{"formula": "cubic InMn4Nb", "sg": "F-43m, No. 216", "xc": "DFT (PBEsol)", "electronic density of states near the Fermi level (within about 0.4 eV) [states/eV per atom]": 1.157, "near-EF spin polarization [%]": 34.26, "largest atomic spin magnetic moment [μ_B]": 0.833}
{"formula": "trigonal AlCo2Si2", "sg": "P-3m1, No. 164", "case": "Li-on-Co substitution, 1 of 12 replaced", "xc": "r2SCAN-L", "electronic density of states near the Fermi level (within about 0.4 eV) [states/eV per atom]": 0.289}
{"formula": "tetragonal Al4GaAg3Sr2", "sg": "P-4m2, No. 115", "xc": "DFT (PBEsol)", "electronic density of states near the Fermi level (within about 0.4 eV) [states/eV per atom]": 0.461, "Hill shear modulus [GPa]": 26.07, "Young's modulus (Voigt–Reuss–Hill average) [GPa]": 69.10, "elastic stiffness constant C11 [GPa]": 105.2, "elastic stiffness constant C12 [GPa]": 31.08, "elastic stiffness constant C13 [GPa]": 57.66}
{"formula": "B2 RuTi", "sg": "Pm-3m, No. 221", "xc": "DFT-LDA", "electronic density of states near the Fermi level (within about 0.4 eV) [states/eV per atom]": 0.308}
{"formula": "tetragonal GaPd4Ba2Sb3", "sg": "P-4m2, No. 115", "xc": "r2SCAN+SOC", "electronic density of states near the Fermi level (within about 0.4 eV) [states/eV per atom]": 0.523}
{"formula": "orthorhombic Ti3HfC2N2", "sg": "Pmmm, No. 47", "case": "neutral vacant N site (next to 2 Hf and 4 Ti), supercell size: 32 atoms", "xc": "rev-vdW-DF2", "electronic density of states near the Fermi level (within about 0.4 eV) [states/eV per atom]": 0.290}
{"formula": "tetragonal Co2LaBP", "sg": "I4mm, No. 107", "case": "neutral antisite P on the B sublattice, supercell size: 25 atoms", "xc": "AM05", "electronic density of states near the Fermi level (within about 0.4 eV) [states/eV per atom]": 0.693}
{"formula": "trigonal TiTa2C3", "sg": "P-3m1, No. 164", "case": "neutral vacant C site (site 3 of 4), supercell size: 48 atoms", "xc": "DFT (r2SCAN)", "electronic density of states near the Fermi level (within about 0.4 eV) [states/eV per atom]": 0.298}
{"formula": "tetragonal CoCrV2", "sg": "P4/mmm, No. 123", "xc": "r2SCAN+rVV10", "remark": "doubtful", "electronic density of states near the Fermi level (within about 0.4 eV) [states/eV per atom]": 0.761, "near-EF spin polarization [%]": 61.17, "largest atomic spin magnetic moment [μ_B]": 1.261}
{"formula": "Sc6As2Te3Se", "sg": "C2/m", "case": "neutral Sc vacancy (next to 1 As, 2 Se and 3 Te), 36-atom cell", "xc": "HSEsol", "electronic density of states near the Fermi level (within about 0.4 eV) [states/eV per atom]": 0.367}
{"formula": "orthorhombic ZnPd3Ca4", "sg": "Pmm2, No. 25", "xc": "DFT (PBEsol)", "electronic density of states near the Fermi level (within about 0.4 eV) [states/eV per atom]": 0.464}
{"formula": "hexagonal InZr4SiC2", "sg": "P-6m2, No. 187", "case": "neutral antisite Si on the In sublattice, supercell size: 32 atoms", "xc": "r2SCAN+D3(BJ)-ATM", "electronic density of states near the Fermi level (within about 0.4 eV) [states/eV per atom]": 0.336}
{"formula": "triclinic Pb2SnSi3C4Ge2", "sg": "P1, No. 1", "xc": "DFT (r2SCAN)", "electronic density of states near the Fermi level (within about 0.4 eV) [states/eV per atom]": 0.250, "enthalpy of mixing ΔH_mix from the Cm end members Sn3Si3C4Ge2 and Pb3Si3C4Ge2 [meV per atom]": -9.326}
{"formula": "triclinic GaAg2PdF6", "sg": "P-1, No. 2", "xc": "DFT (r2SCAN)", "remark": "doubtful: the average over energy may be far from the value at the Fermi level itself, and can even change the other way", "electronic density of states near the Fermi level (within about 0.4 eV) [states/eV per atom]": 0.271}
{"formula": "cubic ZnCoZrSc", "sg": "F-43m, No. 216", "case": "Hf-on-Zr substitution, 25% Hf doping", "xc": "DFT (r2SCAN)", "electronic density of states near the Fermi level (within about 0.4 eV) [states/eV per atom]": 0.695}
{"formula": "monoclinic Mo2NbTa4C7", "sg": "Cm, No. 8", "case": "neutral antisite Mo on the Ta sublattice (site 3 of 4), supercell size: 42 atoms", "xc": "hybrid DFT (HSE06)", "electronic density of states near the Fermi level (within about 0.4 eV) [states/eV per atom]": 0.287}
{"formula": "tetragonal GaIr2Ta", "sg": "P4/mmm, No. 123", "case": "neutral H interstitial, supercell size: 32 atoms", "xc": "DFT (PBEsol)", "electronic density of states near the Fermi level (within about 0.4 eV) [states/eV per atom]": 0.365}
{"formula": "tetragonal Al4Cu3PdLa2", "sg": "P-4m2, No. 115", "xc": "DFT (PBEsol)", "electronic density of states near the Fermi level (within about 0.4 eV) [states/eV per atom]": 0.660}
{"formula": "tetragonal PtCoW2", "sg": "I4/mmm, No. 139", "xc": "DFT (r2SCAN)", "electronic density of states near the Fermi level (within about 0.4 eV) [states/eV per atom]": 0.662}
{"formula": "NpP", "sg": "Fm-3m", "case": "Nb substituting for Np, 1 in 16", "xc": "DFT (PBEsol)", "electronic density of states near the Fermi level (within about 0.4 eV) [states/eV per atom]": 2.768, "near-EF spin polarization [%]": 82.29, "net magnetic moment of the simulation cell (spin only) [μ_B]": 53.06, "largest atomic spin magnetic moment [μ_B]": 3.128}
{"formula": "D024 TiPd3", "sg": "P63/mmc", "case": "Mo substituting for Ti (site 2 of 2), 1 in 12", "xc": "hybrid DFT (HSE06)", "remark": "doubtful: a missing or small moment may come from starting with too little spin, or none", "electronic density of states near the Fermi level (within about 0.4 eV) [states/eV per atom]": 0.405}
{"formula": "cubic SnNi2Yb", "sg": "Pm-3m, No. 221", "xc": "DFT (PBEsol)", "remark": "doubtful: the average over energy may be far from the value at the Fermi level itself, and can even change the other way", "electronic density of states near the Fermi level (within about 0.4 eV) [states/eV per atom]": 3.555}
{"formula": "orthorhombic NiZr2Si3", "sg": "Fmmm, No. 69", "xc": "HSE12s+SOC", "electronic density of states near the Fermi level (within about 0.4 eV) [states/eV per atom]": 0.207}
{"formula": "Zr2GaN", "sg": "R3m", "case": "neutral Zr vacancy (site 1 of 2), 28-atom cell", "xc": "DFT (PBEsol)", "electronic density of states near the Fermi level (within about 0.4 eV) [states/eV per atom]": 0.412}